First-principles data

[r2SCAN with spin–orbit coupling] C8H19NO8 in P-1: spin splitting ΔEVB = 0.00 meV, valence-band spin-splitting coefficient α = 0.00 eV Å, spin splitting of the conduction band = 0.00 meV, conduction-band spin-splitting coefficient α = 0.00 eV Å
[r2SCAN with spin–orbit coupling] MgHgSe2 in No. 1: spin splitting ΔEVB = 33 meV, valence-band spin-splitting coefficient α = 0.57 eV Å, spin splitting of the conduction band = 0.00 meV, conduction-band spin-splitting coefficient α = 0.23 eV Å
[r2SCAN with spin–orbit coupling] KTlCaCl6 in P-31c: spin splitting ΔEVB = 0.00 meV, valence-band spin-splitting coefficient α = 0.00 eV Å, spin splitting of the conduction band = 0.00 meV, conduction-band spin-splitting coefficient α = 0.00 eV Å
[r2SCAN with spin–orbit coupling] InGe2NbO8 in I-4m2: spin splitting ΔEVB = 0.00 meV, spin splitting of the conduction band = 0.00 meV, conduction-band spin-splitting coefficient α = 0.09 eV Å
[r2SCAN with spin–orbit coupling] C14H9F5N2O2 in No. 4: spin splitting ΔEVB = 0.00 meV, spin splitting of the conduction band = 0.00 meV
[r2SCAN with spin–orbit coupling] potassium yttrium tetrafluoride (KYF4) in No. 144: spin splitting ΔEVB = 0.00 meV, spin splitting of the conduction band = 0.00 meV
[r2SCAN with spin–orbit coupling] lead monotelluride (PbTe) in No. 194: spin splitting ΔEVB = 0.00 meV, valence-band spin-splitting coefficient α = 0.00 eV Å, spin splitting of the conduction band = 0.00 meV, conduction-band spin-splitting coefficient α = 0.00 eV Å
[r2SCAN with spin–orbit coupling] Ba2CaBi2 in Cmc21: spin splitting ΔEVB = 34 meV, valence-band spin-splitting coefficient α = 0.68 eV Å, spin splitting of the conduction band = 0.00 meV, conduction-band spin-splitting coefficient α = 0.06 eV Å
[r2SCAN with spin–orbit coupling] BaTi4N6 in No. 63: spin splitting ΔEVB = 0.00 meV, valence-band spin-splitting coefficient α = 0.00 eV Å, spin splitting of the conduction band = 0.00 meV, conduction-band spin-splitting coefficient α = 0.00 eV Å
[r2SCAN with spin–orbit coupling] TlCaF5 in C2/c: spin splitting ΔEVB = 0.00 meV, valence-band spin-splitting coefficient α = 0.00 eV Å, spin splitting of the conduction band = 0.00 meV, conduction-band spin-splitting coefficient α = 0.00 eV Å
[r2SCAN with spin–orbit coupling] LaH3 in Fm-3m: spin splitting ΔEVB = 0.00 meV, valence-band spin-splitting coefficient α = 0.00 eV Å, spin splitting of the conduction band = 0.00 meV, conduction-band spin-splitting coefficient α = 0.00 eV Å
[r2SCAN with spin–orbit coupling] C15H15N5O3Zn in No. 2: spin splitting ΔEVB = 0.00 meV, valence-band spin-splitting coefficient α = 0.00 eV Å, spin splitting of the conduction band = 0.00 meV, conduction-band spin-splitting coefficient α = 0.00 eV Å